DFT results

## TaMo (space group Cmmm)
r²SCAN+D3(BJ)+SOC results
calculated E_gap: 0.00 eV